DFT results

Hf1 Se1 Ta1 Te3 (space group Pm) (ε$_{biax}$ = -1% in the (001) plane) was studied in r²SCAN+rVV10, where its volume equals 27.1 A^3/atom.